Simulation summary

- nickeline (NiAs) (P6$_3$/mmc), (11$\bar{2}$0) slab, 5.5-Å-thick slab: PBE mean distance to the nearest neighbour 2.351 Å, distance between the film's outermost nuclei 3.670 Å, shortest distance between two atoms 2.315 Å
- hexagonal In$_2$Ca (P6$_3$/mmc), (11$\bar{2}$0) slab, 9.7-Å-thick slab: PBEsol mean distance to the nearest neighbour 3.035 Å, distance between the film's outermost nuclei 7.780 Å, shortest distance between two atoms 2.917 Å
- tetragonal CuMnAl$_2$ (P4/mmm), (110) slab, 8.0-Å-thick slab: PBE mean distance to the nearest neighbour 2.567 Å, distance between the film's outermost nuclei 6.153 Å, shortest distance between two atoms 2.555 Å
- tetragonal MoCaS$_2$Cl (I$\bar{4}$m2), (100) slab, 5.7-Å-thick slab: LDA mean distance to the nearest neighbour 2.397 Å, distance between the film's outermost nuclei 6.622 Å, shortest distance between two atoms 2.180 Å